crystal & system & theory & remark & activation barrier relative to the adsorbed state [eV] & ΔE$_{TS}$ (relative to the separated reactants) [eV] & reverse activation barrier, E$_a$,rev [eV] \\
\hline
a-SiO$_2$ surface, OH coverage 4.1 nm⁻² & etch step (*O)2SiF2 + HCl(g) → (*O)SiClF2 + *OH (HCl breaking the Si-O back bond; once the site has reacted with 1 HF), at a site where one Si atom starts bonded to F at 1.57, F at 1.57, O at 1.61, O at 1.61 Å, 1.45 nm² cell & ωB97M-V//r2SCAN+rVV10 & r2SCAN+rVV10 missed its lab check on barriers; one patch of a glass that a learned potential made; one site of one small amorphous model; the surface is metastable, as it has a lower form & 1.39 & 0.97 & 0.95 \\